Computed values

Calculations on Ba2AuO3 (Immm) with r2SCAN+rVV10 yield a calculated band gap of 0.00 eV.
With evGW0 from r2SCAN, we obtain for Al2Si2B2O5N2(PO4)(OH) (P1) a minimum direct band gap (evGW0) of 7.22 eV.
Calculations on Tl2Sr11Zn23O36 (P1) with HSE06 hybrid DFT yield a calculated fundamental gap including spin–orbit effects of 2.19 eV and a density of 6.30 g/cm3.
Calculations on the (112) surface of CsWS3 (Immm) with r2SCAN+rVV10 yield a surface formation energy of 0.18 J m⁻².
Calculations on benitoite-type BaSi4O9 with G0W0@r2SCAN yield a calculated Eg^G₀W₀ of 7.65 eV.
Calculations on a (001) slab of SrAu2SnSe4 (I222) with r2SCAN+rVV10 (remark: the crystal distorts in a learned potential) yield a semilocal EA of 4.76 eV and an ionization potential (semilocal DFT) of 5.62 eV.
Calculations on Sr2Y3O3N2 (I4/mmm) with r2SCAN+rVV10 yield a formation energy per atom of -2.63 eV/atom.
With r2SCAN+rVV10, we obtain for a (100) slab of zincblende silver chloride (a different cut) (remark: may be polar) a surface formation energy of 1.07 J m⁻².
With HSE06 hybrid DFT, we obtain for Zn3Be8InTe12 (P1) a calculated fundamental gap including spin–orbit effects of 0.92 eV, a density of 5.31 g/cm3 and a signed distance to the hull of all other phases (positive above) of 69 meV/atom.
Calculations on the (0001) surface of CoGe (P-62m) (slab: large) with RPBE yield an Ead of H using RPBE of -0.70 eV, an Ead of Cl using RPBE of -0.86 eV and a hydrogen adsorption energy minus chlorine adsorption energy calculated with the RPBE functional of 0.15 eV.
With r2SCAN meta-GGA, we obtain for Sr3La4Ge13 (Cmcm) a magnetization M of 0.00 μB per atom.
Calculations on Y3Si2 (Cmmm) with r2SCAN meta-GGA yield a B0 of 73 GPa.